Computed values

At the HSE06 (partly with r²SCAN force constants) + T-matrix and Boltzmann transport level, a Znᵢ center in β-gallium sesquioxide (space group #12) (defects of charge +2 at 1 × 10²⁰ cm⁻³, no scattering by free electrons or holes) (remark: the same calculation in r2SCAN missed its lab check on dopants that give free carriers; the defect's scattering is probably a little low) shows a mean phonon-defect scattering rate (1.5 THz) of 12 ns⁻¹, a mean phonon-defect scattering rate (2 THz) of 83 ns⁻¹, a mean phonon-defect scattering rate (3 THz) of 190 ns⁻¹, a mean phonon-defect scattering rate (4 THz) of 160 ns⁻¹ and a mean phonon-defect scattering rate (6 THz) of 150 ns⁻¹.
At the HSE06 (partly with r²SCAN force constants) + T-matrix and Boltzmann transport level, a Ge_Zn center in sphalerite zinc telluride (uncharged defects, concentration 1×10^20 cm^-3) (remark: the same calculation in r2SCAN missed its lab check; from a small supercell, whose images affect the defect strongly) shows a mean phonon-defect scattering rate (0.5 THz) of 1.7 ns⁻¹, a mean phonon-defect scattering rate (1 THz) of 210 ns⁻¹, a mean phonon-defect scattering rate (1.5 THz) of 61 ns⁻¹ and a mean phonon-defect scattering rate (2 THz) of 36 ns⁻¹.
According to HSE06 (partly with r²SCAN force constants) + T-matrix and Boltzmann transport, a Li_C center in 4H-carborundum (polytype 4H, site C(k), defect charge +1, Li off-site after relaxation, similar to interstitial + adjacent vacancy, free-carrier scattering excluded, 1E20 defects/cm3) (remark: the same calculation in r2SCAN missed its lab check on dopants that give free carriers; the defect's scattering is probably a little low; from a small supercell, whose images affect the defect strongly) has a mean phonon-defect scattering rate (2 THz) of 1.3 ns⁻¹, a mean phonon-defect scattering rate (3 THz) of 9.2 ns⁻¹, a mean phonon-defect scattering rate (4 THz) of 52 ns⁻¹, a mean phonon-defect scattering rate (6 THz) of 260 ns⁻¹, a mean phonon-defect scattering rate (8 THz) of 160 ns⁻¹ and a mean phonon-defect scattering rate (12 THz) of 160 ns⁻¹.